compound & symmetry & system & theory & remark & result \\
\hline
Mn2Pt9Sn & P4/mmm & - & DFT-PBEsol & - & density of states within about 0.4 eV of the Fermi energy 0.719 states/eV per atom; DOS spin polarization near E$_{F}$ 30.06 %; largest single-site spin moment (m$_{max}$) 3.746 Bohr magnetons \\
ScRhPtZn & F$\bar{4}$3m & - & OFR2 & - & density of states within about 0.4 eV of the Fermi energy 0.437 states/eV per atom \\
Ca$_{2}$Mg$_{5}$As$_{3}$N$_{2}$ & I4/mmm & neutral interstitial C, 24-atom simulation cell & DFT-r2SCAN & - & density of states within about 0.4 eV of the Fermi energy 0.021 states/eV per atom \\
IrSn & P$\bar{3}$m1 & Co incorporated on the Ir sublattice, 1-in-18 replacement & DFT-r2SCAN & - & density of states within about 0.4 eV of the Fermi energy 0.430 states/eV per atom \\
Mn$_{3}$GaVSe$_{8}$ & R3m & - & DFT-PBEsol & doubtful & density of states within about 0.4 eV of the Fermi energy 0.483 states/eV per atom; DOS spin polarization near E$_{F}$ -23.21 %; largest single-site spin moment (m$_{max}$) 2.280 Bohr magnetons \\
Zr4Ru7Si6 & Im-3m & Ti substituting for Zr, 1 in 8 & DFT-PBEsol & - & density of states within about 0.4 eV of the Fermi energy 0.664 states/eV per atom \\
Sc$_{3}$InO$_{2}$ & Pmmn & neutral antisite In on the Sc sublattice (12-fold site), 24-atom simulation cell & r2SCAN+rVV10 & - & density of states within about 0.4 eV of the Fermi energy 0.287 states/eV per atom \\
TiTa$_{2}$NbMo$_{4}$ & R$\bar{3}$m & neutral vacant Nb site, 32-atom simulation cell & DFT-HSE06 & - & density of states within about 0.4 eV of the Fermi energy 0.747 states/eV per atom \\
Y3PbC & Pm-3m & Bi substituting for Pb, 1 in 8 & DFT (LDA) & - & density of states within about 0.4 eV of the Fermi energy 0.472 states/eV per atom \\
gamma′-Ni3Al & Pm-3m & Pb substituting for Ni, 4.17% Pb & AM05 & - & density of states within about 0.4 eV of the Fermi energy 0.963 states/eV per atom; total spin magnetic moment of the cell 0.013 Bohr magnetons; largest single-site spin moment (m$_{max}$) 0.001 Bohr magnetons \\
TiCuAl & Amm2 & Ag incorporated on the Cu sublattice (site 2 of 3), 1-in-12 replacement & r2SCAN+rVV10 & - & density of states within about 0.4 eV of the Fermi energy 0.514 states/eV per atom; DOS spin polarization near E$_{F}$ -2.69 %; total spin magnetic moment of the cell 15.88 Bohr magnetons; largest single-site spin moment (m$_{max}$) 1.203 Bohr magnetons \\
Ti$_{2}$Ta$_{4}$Nb & P$\bar{1}$ & neutral antisite Ta on the Ti sublattice, 35-atom simulation cell & DFT-r2SCAN & - & density of states within about 0.4 eV of the Fermi energy 1.321 states/eV per atom \\
Sc4ZnN3 & P63/mmc & C substituting for N (site 2 of 2), 5.56% C & DFT-r2SCAN & - & density of states within about 0.4 eV of the Fermi energy 0.374 states/eV per atom \\
AuAg$_{2}$In$_{4}$ & P$\bar{1}$ & - & DFT-HSE06 & - & density of states within about 0.4 eV of the Fermi energy 0.338 states/eV per atom \\
Pt$_{3}$S$_{2}$Se$_{2}$Te$_{2}$ & P3m1 & P incorporated on the S sublattice (site 2 of 2), 1-in-8 replacement & r2SCAN+SOC & - & density of states within about 0.4 eV of the Fermi energy 0.262 states/eV per atom \\
Ta$_{5}$WMo$_{6}$ & Immm & neutral interstitial N, 24-atom simulation cell & DFT-PBEsol & - & density of states within about 0.4 eV of the Fermi energy 0.565 states/eV per atom \\
Hf$_{3}$NbC$_{2}$Si$_{2}$ & P3m1 & - & rSCAN & - & density of states within about 0.4 eV of the Fermi energy 0.395 states/eV per atom \\
Y$_{4}$Rh$_{3}$Au & P4/mmm & - & BEEF-vdW & - & density of states within about 0.4 eV of the Fermi energy 0.573 states/eV per atom \\
Ca2LaCu4Ga2 & C2/m & - & DFT-HSE06 & - & density of states within about 0.4 eV of the Fermi energy 0.431 states/eV per atom \\
Pd$_{3}$In & Pm$\bar{3}$m & Cu incorporated on the In sublattice, 25% Cu doping & DFT-PBEsol & - & density of states within about 0.4 eV of the Fermi energy 0.869 states/eV per atom \\
ZnWN$_{2}$ & P6$_{3}$mc & - & rSCAN & - & density of states within about 0.4 eV of the Fermi energy 0.040 states/eV per atom \\
La$_{2}$NiGa$_{8}$ & Cmmm & Al incorporated on the Ga sublattice (site 2 of 3), 1-in-24 replacement & DFT-PBEsol & - & density of states within about 0.4 eV of the Fermi energy 0.422 states/eV per atom \\
RuCo & R$\bar{3}$m & Ag incorporated on the Ru sublattice (next to 6 Co and 6 Ru), 6.25% Ag doping & DFT-r2SCAN & - & density of states within about 0.4 eV of the Fermi energy 1.010 states/eV per atom; DOS spin polarization near E$_{F}$ -22.39 %; total spin magnetic moment of the cell 40.15 Bohr magnetons; largest single-site spin moment (m$_{max}$) 2.063 Bohr magnetons \\
LaAu$_{7}$Zn$_{5}$ & C2 & Pt incorporated on the Au sublattice (next to 9 Au, 1 La and 4 Zn), 1-in-14 replacement & DFT-PBEsol & - & density of states within about 0.4 eV of the Fermi energy 0.344 states/eV per atom \\